Simulation summary

We ran r²SCAN with HSE06 band edges on a C_N center in Ca3AsN (space group Pnma) (in the growth that favours it most) and found that its formation energy with Fermi level in mid gap is 1.70 eV.

We ran r²SCAN with HSE06 band edges on a La_Zn center in ZrCuSiAs-type ZnLaAsO (space group P4/nmm) (in the growth that favours it most) and found that its formation energy with Fermi level in mid gap is 2.60 eV.